Formula & Space group & experiment & Functional & Result \\
\hline
LiOH & P4/nmm & - & HSEsol & calculated band gap 5.91 eV \\
antifluorite Rb2O & Fm-3m & formation enthalpy = -330 kJ/mol (antifluorite, 298 K) & RPBE & formation energy -0.75 eV per atom \\